Simulation summary

When monoclinic IrZrSr2O6 in P2_1/c is calculated with DFT-r2SCAN, the log moment slope with log volume is 0.15 and the hydrostatic bulk modulus is 178 GPa. When tetragonal Rh5CrMg2B2 in P4/mbm is calculated with DFT-r2SCAN, the log moment slope with log volume is 1.38 and the hydrostatic bulk modulus is 183 GPa. We ran DFT-r2SCAN on tetragonal AuPt3Fe2 in P4/mmm and found that its log moment slope with log volume is 0.39 and its hydrostatic bulk modulus is 206 GPa. When hexagonal Fe12Ce2P7 in P-6 is calculated with DFT-r2SCAN, the log moment slope with log volume is 4.22 and the hydrostatic bulk modulus is 141 GPa. We ran DFT-r2SCAN on tetragonal Y4La3 in I4/mmm and found that its log moment slope with log volume is 1.21 and its hydrostatic bulk modulus is 31.5 GPa. When tetragonal Al3Ni2Co in P4/mmm is calculated with DFT-r2SCAN, the log moment slope with log volume is 1.57 and the hydrostatic bulk modulus is 176 GPa. We ran DFT-r2SCAN on orthorhombic TiHfCuS4 in Imma and found that its log moment slope with log volume is 2.49 and its hydrostatic bulk modulus is 90.7 GPa. We ran DFT-r2SCAN on orthorhombic Al6Fe5 in Immm and found that its log moment slope with log volume is 1.14 and its hydrostatic bulk modulus is 127 GPa.